Simulation summary

## Ti5PdSb2 [I4/mcm], (101) surface, 11.5 Å film
r²SCAN results
surface energy: 1.59 J/m2